## CaO2 [I4/mmm]
r²SCAN results
formation energy from the elements: -2.08 eV/atom
experiment: formation enthalpy = -157.4 kcal/mol

## GaIn₂S [No. 63], biaxially strained by -2% in the (010) plane
r²SCAN results
remark: doubtful
E_strained − E_unstrained: 5.967 meV/atom

## SnGeSi₄N₈ [No. 6], uniaxially strained by +0.5% along [100]
GGA-PBEsol results
computed E_gap: 2.77 eV

## Ni₂CoFe₄ [No. 42], biaxially strained by +3% in the (001) plane
HSE06 results
density of states within about 0.2 eV of the Fermi energy: 0.398 states/eV per atom
spin polarisation of the electronic states near the Fermi level: -41.54 %
maximum atom-resolved spin moment: 3.096 Bohr magnetons

## PtTiSe₂Te₂ [No. 156], uniaxial [1-100] strain of +3%, laterally clamped
r2SCAN+D3(BJ) results
density of states within about 0.2 eV of the Fermi energy: 0.335 states/eV per atom
E_strained − E_unstrained: 7.398 meV/atom
uniaxial stress (tension positive): 3.255 GPa

## Ti₂NbO₆ [No. 162]
TPSS results
remark: doubtful: it includes the strain energy of another functional's geometry
formation energy from the elements: -2.79 eV/atom

## open-framework Si (Si24) [Cmcm], +2.25% shear strain between [010] and [100]
AM05 results
computed E_gap: 0.38 eV
experiment: unstrained Si (open-framework Si24, Cmcm): band gap = 1.3 eV (quasidirect)

## CrAgRb₂I₆ [No. 164]
HSE06 results
computed E_gap: 1.69 eV